We ran TASK on r2SCAN geometries on anatase-phase TiO2 (space group I41/amd) with 1.56% of the Ti atoms replaced by Ta (4.6×10²⁰ cm⁻³) (periodic array of neutral dopants, at the undoped r2SCAN lattice, no spin-orbit coupling) (remark: the same calculation in HSE06 missed its lab check) and found that its calculated doping-induced band gap change between the host-like band edges is 0.043 eV.
When the reaction Li* + F* + H2O(g) → Li vacancy + Li(OH)(g) + HF(g) at a top Li atom (originally bonded to 5 F) on (100) facet of LiF (1.18 nm² cell) is calculated with RPBE//r2SCAN+rVV10 (remark: r2SCAN+rVV10 missed its lab check on which materials etch), the net reaction energy per atom removed is 4.01 eV.
We ran HSE06 on r2SCAN geometries on an In atom (bonded to 5 O and 1 H; to 6 O without the defect; 1.90 Å from the defect) at interstitial H (charge -1; as H on metal; nearest metals Ga at 1.7 Å, In at 1.9 Å, Ga at 3.0 Å, In at 3.2 Å and In at 3.4 Å) in indium gallium oxide (amorphous, 2 In per 1 Ga) (remark: such values missed their lab check, which had only other elements; a learned potential made the glass; the structure isn't a minimum in HSE06; usually not the lowest form at this charge) and found that its ¹¹⁵In NMR quadrupolar coupling parameter C_Q is -181 MHz.
When the etch step ClF3(g) → ClF (near the surface, with no covalent bond to it) + F (on 1 As) + F (on 1 In) (ClF3 breaking its Cl-F bond) on In0.5Ga0.5As(110) (clean surface) (1.46 nm² cell) is calculated with r2SCAN+rVV10 (remark: not checked against measurements; the alloy is an ordered stand-in), the E_ads of the reactant (negative if bound) is -0.17 eV.
We ran DFT (r2SCAN) on the Si–vacancy complex (Si_Al–V_N) in wurtzite aluminium nitride (P6_3mc, No. 186) (charge 0, C3v symmetry, atom: the defect's Si, with 3 N as neighbours) and found that its highest single-atom vibrational wavenumber with all other atoms frozen is 442 1/cm, its Einstein wavenumber along the intermediate principal axis (all other atoms fixed) is 410 1/cm and its single-atom vibrational frequency in the softest direction with all other atoms frozen is 405 1/cm.
When the removal of one surface atom as NbH(g) on NbN (100) surface, bare before adsorption, with 5.2 × 10¹⁴ H atoms/cm² adsorbed (0.78 nm² cell) is calculated with RPBE//r2SCAN+rVV10 (remark: not checked against measurements; a rebuilt layer, which a real surface needn't reach; an upper bound), the minimum removal energy over the sites sampled, any ligands coming from the surface is 6.97 eV.
When the aqueous cleavage of the Si-Si bond of SiH(OSiH3)(SiH3)-SiH3 (a cluster model of silicon's native oxide) by OH⁻ with N(CH3)4⁺ (3 further explicit waters, etchant at 1 mol/L, its parts already together, associative path) is calculated with LC-ωPBE-D3(BJ)/SMD//B3LYP-D4 (remark: this method missed its lab check), the ΔG_RC relative to isolated reactants (T = 25 °C) is 23.3 kJ mol⁻¹, the Gibbs energy change from the separated reactants to the first intermediate (adduct) at 25 °C is 3.5 kJ mol⁻¹, the Gibbs free energy of TS2 (Si–Si bond cleavage) relative to the separated reactants at 25 °C is 24.5 kJ mol⁻¹, the ΔG of the second intermediate vs. separated reactants (bond broken, new group bound to the center, 25 °C) is 9.8 kJ mol⁻¹ and the relative free energy of the product complex (PC) at 25 °C, with the sum of the isolated reactants set to zero is -98.1 kJ mol⁻¹.
When the Ba–F complex (Ba_Hf–F_O) in monoclinic hafnium dioxide (P2_1/c, No. 14) (on the O site with 3 Hf neighbours at a mean 2.08 Å, net spin 1 μB at charge 0 and 0 μB at charge -1) is calculated with HISS (remark: one charge is never the lowest (negative U); such barriers missed their lab check, and real ones can be far lower), the electron capture barrier E_b (classical, CCD, initial charge state q = 0) is 1.09 eV and the Marcus barrier for electron capture in charge state 0 is 1.59 eV.
When an ordered monolayer of the thiol C18H38S (R-SH → RS* + H*, R = octadecyl, H* on a surface anion) on bare MgO(100) is calculated with optB88-vdW on rev-vdW-DF2 geometries (remark: this kind of calculation missed its lab check; at one density or more, protons moved, so the layer isn't quite the equation's product), the optimal packing density among 3.25, 3.79 and 4.55 (lowest energy per molecule) is 4.55 molecules/nm².
We ran HSE06 on r2SCAN geometries on SiGe (F-43m) at 6.25% Mn occupancy of the Ge site (1.5×10²¹ Mn atoms per cm³) (ordered alloy, periodic array of neutral dopants, at the undoped r2SCAN lattice, no spin-orbit coupling) (remark: not checked against measurements; its carriers are neither clearly free nor bound; the valence band edge is ill-defined) and found that its centre energy of the second-lowest minority-spin Mn d band in the conduction band relative to E_v is 2.03 eV, its bottom of the second-lowest minority-spin Mn d level in the conduction band above the valence band edge is 1.92 eV, its top of the second-lowest minority-spin d level of Mn in the conduction band relative to E_V is 2.09 eV, its filling of the second-lowest minority-channel Mn d resonance in the conduction band is 0.0 % and its on-site Mn weight of the 2nd-lowest minority-spin Mn d state in the CB is 49 %.
When a Si vacancy near the interface of Si3N4 on Si(001) (9.3 Å into the Si from interface 1, at a site bonded to 4 Si) is calculated with hybrid DFT (HSE06) (remark: one site in one model; a nearby site is lower; a lower state of another sort isn't counted; the defect moves or rebonds away from this site; this method missed its lab check), the thermodynamic charge-state transition energy (0/-1) from the top of the silicon valence band is 0.58 eV, the separation of the Si conduction-band bottom from the 0/-1 charge-state transition level, E_CBM − ε is 0.54 eV, the defect level (0/-1) above E_V of a-Si3N4 is 2.16 eV and the E_CBM(a-Si3N4) − ε(0/-1) is 2.29 eV.
When a surface Zn atom (bonded to 4 O; 1.2 Å below the adsorbate-free surface's top heavy atom; one of 4 alike) beside reacted SiH2Cl2 (split into ClH2Si (on O) and Cl (on Zn)) on hydroxylated wurtzite ZnO(0001) with a bridging OH density of 5.6 × 10¹⁴ cm⁻² (coverage 0.92 per nm²) is calculated with r2SCAN ΔSCF on r2SCAN+rVV10 geometries (remark: its lab check passed, but had no case like this; the slab has an unscreened polarization field; the slab's own field lowers the top's lines by roughly 0.2 eV against the substrate's; its calibration, in a metal, may not carry over; other products may be lower), the Zn 2p3/2 BE (vs. E_vac of the adsorbate-free surface, one-point calibration to experiment) is 1024.38 eV.
We ran r2SCAN+rVV10 on an unsupported (01-11) film of hexagonal (P-3m1) La2O3, 6 cation layers thick (indexed on a 3.9 × 3.9 × 6.1 Å cell, 2×1 cell, with 8 H2O taken up on each face per 55 Å² cell) (remark: this method missed its lab check) and found that its specific surface energy (mean of both faces, relative to the crystal and free H2O at 0 K) is -1.53 J/m^2 and its mean H2O uptake energy per molecule, relative to the adsorbate-free film (negative if downhill) is -1.053 eV.
When O interstitial in an amorphous In-Ga mixed oxide (In:Ga = 1:5 by moles of metal) (at a site where it rests at charge 0 as a peroxide ion, with O bonded to Ga at 2.00 Å, Ga at 2.09 Å, and O bonded to Ga at 1.87 Å, Ga at 1.99 Å, Fermi level at the conduction band minimum, against ½O2) is calculated with DFT (r2SCAN) (remark: a learned potential made the glass; not checked against measurements, and a related check on crystals missed; one site in one model), the formation energy in charge state -2 is -1.38 eV.
When the oxidative attack of H2O2 on the Si–Ge bond of the Si(GeH3)(OH)2–GeH3 cluster model of SiGe in water (no further explicit waters, etchant at 1 mol/L, one-step oxidation) is calculated with r2SCAN-D4/SMD//B3LYP-D4 (remark: this method missed its lab check), the ΔG_RC relative to isolated reactants (T = 25 °C) is 20.3 kJ mol⁻¹, the ΔG‡ (separated-reactant reference), Si-O and Ge-O formation with Si-Ge and O-O rupture and H transfer, 25 °C is 69.2 kJ mol⁻¹ and the relative free energy of the product complex (PC) at 25 °C, with the sum of the isolated reactants set to zero is -455.6 kJ mol⁻¹.
We ran hybrid DFT (HSE06) on a silicon vacancy near the interface of SiO2 with the (001) surface of relaxed Si0.25Ge0.75 (0.2 Å into the amorphous SiO2 from interface 1, at a site bonded to 2 O + 2 Si, Fermi level at the VBM of Si0.25Ge0.75, against Si) (remark: one site in one model; the defect moves or rebonds away from this site; includes a wider rearrangement of the stack; not checked against measurements) and found that its defect formation energy in charge state -1 is 2.74 eV.
When the product complex of the gas-phase ligand exchange Ir(acac)3 + BH3 → IrH(acac)2 + BH2OC(CH3)(CHC(CH3)(O)) (singlet; acac: acetylacetonate) is calculated with ωB97X-D3(BJ), the r_B–O (bond formed during the reaction) is 1.53 Å and the Mayer bond order (MBO) of the B–O bond created during the reaction is 1.57.
When the nearest metal to an H on metal at an O vacancy holding two H (charge +2) in amorphous oxide with a metal composition of In:Ga:Zn = 3:1:1 is calculated with HSE06 on r2SCAN geometries (remark: such values missed their lab check, which had only other elements; a learned potential made the glass), the mean abs(C_Q) of ¹¹⁵In over 4 sites where the atom is In is 190 MHz, the smallest absolute ¹¹⁵In quadrupole coupling constant C_Q among 4 sites where the atom is In is 87 MHz, the highest absolute value of C_Q(¹¹⁵In) across 4 sites occupied by indium is 332 MHz and the variability (1 SD) in the magnitude of the ¹¹⁵In QCC (C_Q) across 4 In-occupied sites is 105 MHz.
When the reaction PH3(g) → PH2* + H* (dissociative adsorption; PH2 goes to the In atom and H to the As atom) at two bonded surface atoms (bare In and bare As) on clean GaAs(110) (1.35 nm² cell) is calculated with transition-state theory on HSE06-D3(BJ)//r2SCAN+rVV10 (remark: r2SCAN+rVV10 missed its lab check on barriers), the log10 of the reaction rate per free site in s⁻¹ from the gas at 1 Torr and 400 °C is -2.3, the log10 of the reaction rate per free site in s⁻¹ from the gas at 1 Torr and 550 °C is -1.3 and the log10 of the reaction rate per free site in s⁻¹ from the gas at 1 Torr and 700 °C is -0.6.
When an O atom (in a molecule with no bond to the surface; bonded to H and C; accepting an H bond from O, donating an H bond to O) of intact adsorbed MeOH on O-terminated TiN(111) (1 ML of O on the sites of the next N layer, with H on one third of the O atoms) (coverage 1.08 per nm²) is calculated with r2SCAN ΔSCF on r2SCAN+rVV10 geometries (remark: not checked against measurements; an idealized termination; the hole is probably overscreened in this small cell), the core-level O 1s binding-energy shift (relative to O bonded to H and C in gaseous MeOH, after adding the adsorbate-free surface's work function) is -2.04 eV and the final-state (screening) part of the O 1s shift (relative to O bonded to H and C in gaseous MeOH, after adding the adsorbate-free surface's work function) is -2.24 eV.
When Sc on Si's site next to interstitial O in 4H-SiC (P63mc) (4H polytype, charge -1, Cs symmetry, atom: the defect's O, with 1 C, 1 Si and 1 Sc as neighbours) is calculated with DFT (r2SCAN), the highest single-atom vibrational wavenumber with all other atoms frozen is 1020 1/cm, the Einstein wavenumber along the intermediate principal axis (all other atoms fixed) is 561 1/cm and the single-atom vibrational frequency in the softest direction with all other atoms frozen is 226 1/cm.
When an O atom (bonded to 2 In and 1 Zn; 1.56 Å from the defect) at an O vacancy holding two H (charge +2; as one H on metal and a hydroxyl; the missing O was bonded to 2 In and 2 Zn; nearest metals In at 2.1 Å, In at 2.1 Å, Zn at 2.2 Å, Zn at 2.5 Å and Ga at 3.4 Å) in melt-quenched amorphous InGaZnO4 (quench rate 3 K/ps) is calculated with DFT (r2SCAN) (remark: not checked against measurements; a learned potential made the glass; without the cell's charged background, about 0.2 eV higher per unit of positive charge; with the core hole its sign may differ), the initial-state contribution to the O 1s binding energy shift from the average over O atoms in the defect-free film is 0.04 eV and the initial-state contribution to the O 1s binding energy shift, referenced to the same atom with no defect present is 0.44 eV.
When gaseous GaMe3(C2H4) (name: (ethylene)trimethylgallium) is calculated with binary-encounter-Bethe (BEB) theory on Hartree-Fock orbitals with an ωB97M-V threshold (remark: this method missed its lab check), the peak electron-impact TICS is 17.6 Å².
When a vanadium-on-Si substitution in zirconium disilicide (Cmcm, No. 63) (the lowest of the inequivalent sites) is calculated with DFT (r2SCAN), the V Bader charge is 0.51 e, the V magnetic moment is 0.66 μB, the trace of the relaxation volume tensor is 2.6 Å3, the shortest vanadium-silicon distance is 2.62 Å and the shortest vanadium-zirconium distance is 2.73 Å.
We ran r2SCAN ΔSCF on r2SCAN+rVV10 geometries on a surface O atom (bonded to H and Si, and to Si of the adsorbate; donating an H bond to O; 0.1 Å below the adsorbate-free surface's top heavy atom) beside intact adsorbed SiH2 on α-quartz SiO2(0001) with a geminal silanol surface concentration of 9.7 × 10¹⁴ cm⁻² (coverage 0.70 per nm²) (remark: its lab check passed, but had no case like this) and found that its O 1s BE (vs. E_vac of the adsorbate-free surface, one-point calibration to experiment) is 539.10 eV, its O 1s chemical shift referenced to the substrate's own O 1s line is 1.09 eV, its initial-state component of the O 1s binding energy shift with respect to the substrate line is 1.10 eV and its final-state term of ΔE_B(O 1s) relative to the substrate peak is -0.01 eV.
When vacancy-mediated migration of Au in niobium subnitride (P-31m, No. 162) (on Nb's site, paired with a vacancy of Nb) is calculated with PBEsol on r2SCAN geometries (remark: not checked against measurements), the solute–vacancy binding enthalpy at 0 K (positive when the pair is bound) is 0.55 eV.
When F⁻ cleavage of the Si-O bond in Si(CH2NH2)(OH)2-OSiH3, a cluster model of a low-k film or silane monolayer, in aqueous solution (3 further explicit waters, etchant at 1 mol/L, associative path) is calculated with ωB97M-V/SMD//B3LYP-D4 (remark: this method missed its lab check), the ΔG_RC relative to isolated reactants (T = 25 °C) is 15.2 kJ mol⁻¹, the activation free energy from the separated reactants to the first transition state (Si–F bond formation) at 25 °C is 33.2 kJ mol⁻¹, the ΔG(INT) vs. separated reactants (adduct, 25 °C) is 28.0 kJ mol⁻¹, the Gibbs energy of the Si–O cleavage transition state (TS2) at 25 °C measured from the reactants at infinite separation is 57.9 kJ mol⁻¹ and the relative free energy of the product complex (PC) at 25 °C, with the sum of the isolated reactants set to zero is 30.0 kJ mol⁻¹.
When an O atom (bonded to 1 In and 2 Ga at 1.84 to 2.21 Å) in amorphous oxide with a metal composition of In:Ga:Zn = 3:2:1 (defect-free, quenched sample 6) is calculated with LAK on r2SCAN geometries (remark: such values missed their lab check; a learned potential made the glass), the ¹⁷O quadrupolar coupling constant C_Q is -4.75 MHz.
When the band of the antisymmetric deformation of CH3 bonded to N (4 modes per cell) at the reacting site after the step SiMe3(NMe2) → SiMe3* + NMe2* on bare Al(111) (1.1 nm² cell) is calculated with rev-vdW-DF2 (remark: such values missed their lab check in r2SCAN+rVV10; the product may have lower forms), the intensity-weighted mean harmonic frequency is 1435 1/cm.
When HF dissociation (HF* → F* + H*) on NbSi2(10-12), Si terminated, at a F precoverage of 16.3 per nm² (1.53 nm² cell) is calculated with r2SCAN+rVV10//rev-vdW-DF2 (remark: the same calculation in rev-vdW-DF2 missed its lab check on clean surfaces' barriers; the surface itself rearranges; the layer has a lower arrangement that the search missed; the barrier may be too high, as the path starts above the reactants' lowest state; the layer rearranges into a higher form than its reference, and a lower one may exist; may include a further rebuilding of the surface), the barrier height from the adsorbed reactant to the transition state is 1.28 eV.
We ran ωB97M-V without VV10//ωB97X-D3(BJ) on gaseous Fe(CO)3(PF3) (name: tricarbonyl(trifluorophosphine)iron) (remark: a ground state's spin is unsure) and found that its dipole moment μ is 1.55 D.
When the reaction HCOOH* → CHOH* + O* on Ir(211) precovered with 1.6 (EtCp) per nm² (1.82 nm² cell) is calculated with rev-vdW-DF2 (remark: this method missed its lab check on clean surfaces' barriers), the barrier height from the adsorbed reactant to the transition state is 0.65 eV and the reverse activation energy relative to the separately adsorbed products is 1.37 eV.